Crystal	Space group	Functional	Computed band gap [eV]
BeSi2O5	No. 62	hybrid DFT (HSE06)	6.77
SrMg(CO3)2	No. 148	hybrid DFT (HSE06)	7.06